Simulation summary

We ran WC on gallium replacing mercury (next to 3 S and 1 Se) in ordered Hg0.4Zn0.6S0.4Se0.6 in Cm, #8 (1 in 6) (remark: doubtful: it includes the strain energy of another functional's geometry) and found that its substitution energy is -0.16 eV.

When copper replacing gold (next to 2 Ag and 10 Au) in Au7Ag in Fm-3m, #225 (1 in 28) is calculated with DFT-r2SCAN, the substitution energy is 0.09 eV.

We ran SevenNet-l3i5 (machine-learned potential) on antimony replacing tin in SnMn3 in P63/mmc, #194 (1 in 6) and found that its substitution energy is -0.25 eV.

We ran DFT-PBE on copper replacing platinum (site 2 of 2) in PtPdS2 in Pmm2, #25 (1 in 8) (remark: doubtful: it includes the strain energy of another functional's geometry) and found that its substitution energy is 0.62 eV.